Computed values

At the revPBE level, orthorhombic KNaTaNbO6 in Pmmm, #47 (remark: doubtful: the cell and its end members may not have kept one structure) shows an E_mix (ref. K2TaNbO6 and Na2TaNbO6, both P4/mmm) of 1.828 meV/atom.